Calculated properties

wurtzite CdS (P63mc) with Br on 6.25% of the S sites (1.2×10²¹ cm⁻³), periodic array of neutral dopants, at the undoped r2SCAN+rVV10 lattice, no spin-orbit coupling | r2SCAN meta-GGA (remark: not checked against measurements) | Fermi level above the conduction band edge (undoped host with as many electrons in rigid bands): 1.348 eV | density of states at the Fermi level (undoped host with as many electrons in rigid bands): 2.3e+21 per eV per cm³
AlN [P63mc], cleavage on the (10-11) plane, wurtzite structure, cut between atomic planes 0.39 Å apart, with Al outermost on both sides | r2SCAN meta-GGA (remark: may depend on the slab's thickness) | largest atomic magnetic moment (rigidly separated, far apart): 0.32 μB
Ge(111) surface with each topmost Ge atom bonded to one H atom, etch step (*Ge)GeF3 + HF(g) → *GeH + GeF4(g) (HF breaking the last Ge-Ge back bond; once the site has reacted with 2 HF), in-plane cell area of 1.25 nm² | HSE06-D3(BJ)//r2SCAN+rVV10 with a ωB97M-V cluster correction (remark: r2SCAN+rVV10 missed its lab check on barriers; a barrierless path may exist; may include the relief of strain in an etched pit; other bonds change too) | reverse barrier (from the adsorbed products): 1.03 eV
3-atom antimony cluster adsorbed on the α-cristobalite SiO2(101) surface bearing 2.4 trimethylsiloxy and 2.4 OH groups per nm², most stable configuration found, no reaction with the surface | GGA-PBEsol (remark: the same calculation in r2SCAN+rVV10 missed its lab check; the flat form isn't level) | binding energy per atom against free atoms (positive if bound): 2.08 eV